TiN(001)/m-HfO<sub>2</sub>(010)/TiN(001) stack with 7.5 extra O atoms per nm², Ti atom (bonded to 3 O at 1.99 to 2.10 Å and 3 N at 2.10 to 2.21 Å; 4.0 Å from the defect's centre; 0.4 Å outside the electrode's outer plane) at Al on N's site (in the electrode's outer plane) in a stack by r2SCAN ΔSCF (remark: atoms' shifts narrowly missed their lab check; one small model of the interface; includes a wider rearrangement of the stack; atoms move off their sites) => ΔE<sub>B</sub>(Ti 2p) relative to the same atom in the defect-free system 0.12 eV
rutile TiO2 (P42/mnm), interstitial H, charge +1, atom: Ti with 6 O at 1.86 to 2.11 Å and 1 H at 2.37 Å, 2.4 Å from the defect by r2SCAN ΔSCF (remark: such values missed their lab check, which had only other elements) => ΔBE(Ti 2p) vs. defect-free bulk -0.13 eV, initial-state term of ΔE<sub>B</sub>(Ti 2p) (defective minus perfect crystal) -0.19 eV, final-state term of the Ti 2p CLS (referenced to the defect-free bulk) 0.06 eV
TiN(001)/m-ZrO<sub>2</sub>(010)/TiN(001) stack with 5.5 extra O atoms per nm², Ti atom (bonded to 1 O at 1.98 Å and 5 N at 2.09 to 2.14 Å; 2.2 Å from the defect's centre; in the electrode's outer plane) at an O vacancy (2.0 Å into the monoclinic ZrO2(010) from the electrode's outer plane) in a stack by LAK ΔSCF on r2SCAN geometries (remark: atoms' shifts narrowly missed their lab check; one small model of the interface; includes a wider rearrangement of the stack; atoms move off their sites; the defect has rebonded away from its first site) => ΔE<sub>B</sub>(Ti 2p) relative to the same atom in the defect-free system -0.54 eV
orthorhombic Hf<sub>0.5</sub>Zr<sub>0.5</sub>O<sub>2</sub> sandwiched between two TiN(111) electrodes with 5.6 extra O/nm², Ti atom (bonded to 5 N at 2.05 to 2.16 Å and 1 O at 2.24 Å; bonded to the added O; 2.3 Å into the electrode from the electrode's outer plane that the polarization points towards) at O on N's site (1.1 Å into the electrode from the electrode's outer plane that the polarization points towards) in a stack by r2SCAN ΔSCF (remark: atoms' shifts narrowly missed their lab check; one small model of the interface; the oxide has a head-to-head domain wall) => ΔE<sub>B</sub>(Ti 2p) relative to the same atom in the defect-free system 0.09 eV
amorphous HfO2 and amorphous SiO2 between TiN(001) electrodes with 1.7 more O per nm², Ti atom (bonded to 4 N at 1.98 to 2.11 Å and 1 O at 2.22 Å; 3.4 Å from the defect's centre; in the electrode's outer plane against the amorphous HfO2) at Al on N's site (2.3 Å into the amorphous HfO2 from the electrode's outer plane) in a stack by r2SCAN ΔSCF (remark: atoms' shifts narrowly missed their lab check; one small model of the interface; includes a wider rearrangement of the stack; atoms move off their sites) => ΔE<sub>B</sub>(Ti 2p) relative to the same atom in the defect-free system -0.63 eV